Simulation summary

* Ni5Pt in Cmmm, No. 65: r2SCAN states at the Fermi level per eV per atom of its element (Ni 3d) 1.26, states at the Fermi level per eV per atom of its element (Pt 5d) 0.49
* YSc2Ga6 in P6/mmm, No. 191: r2SCAN mean Bader basin volume (Y) 15.7 Å³, mean Bader basin volume (Sc) 12.5 Å³, mean Bader basin volume (Ga) 21.0 Å³
* Hf4CoPd in P4/mcc, No. 124: r2SCAN mean Bader basin volume (Hf) 17.8 Å³, mean Bader basin volume (Co) 18.8 Å³, mean Bader basin volume (Pd) 21.8 Å³
* C6H10Br2Cl2CuN8 in P21/c, No. 14: r2SCAN+rVV10 other spins edge below the valence band top 0.44 eV, other spins edge above the conduction band bottom 2.09 eV